Simulation summary

Crystal	System	Theory	Remark	Length of the hop over the barrier [Å]	Largest net move of an atom of the glass in the hop over the barrier [Å]	Barrier of that single hop from its shallower side (at coarser settings) [eV]	Barrier of that single hop from its deeper side (at coarser settings) [eV]
La2Si2O7 glass	one Kr atom, at one cell's bottleneck, in a ring of 5 La and 5 O atoms, centred 1.63 Å from the nearest atom of the undisturbed glass, closest contact Kr to O 2.67 Å	r2SCAN+rVV10	a learned potential made the glass; bonds of the glass change; a lower path may be missing; the top is approximate, as no saddle converged	4.4	1.1	0.67	3.43
LaAlO3 glass	one Ar atom, at one cell's bottleneck, in a ring of 4 Al, 2 La and 6 O atoms, centred 1.13 Å from the nearest atom of the undisturbed glass, closest contact Ar to O 2.59 Å	r2SCAN+rVV10	a learned potential made the glass; bonds of the glass change	4.6	0.9	0.76	1.72